At the r²SCAN level, rhombohedral VTiC [R3m, #160] shows a volume per atom of 12.0 Å³ per atom.
At the PBEsol level, trigonal W4Al2CN [P-3m1, #164] shows a ΔHf of -0.04 eV atom⁻¹.
At the PBEsol level, zincblende aluminium arsenide [F-43m, #216] (+0.5% uniaxial strain along [001]) (remark: doubtful) shows a conduction-band effective mass of 0.31 m_0. When unstrained AlAs (F-43m) is measured, the electron mass is 0.71 m_e (density-of-states, X minimum).
At the PBEsol level, hexagonal tantalum diboride (-2.4% uniaxial strain along [11-20]) shows a calculated VBM–CBM gap of 0.00 eV. As measured, unstrained TaB2 (P6/mmm) has a band gap of 0 eV (metallic, no gap).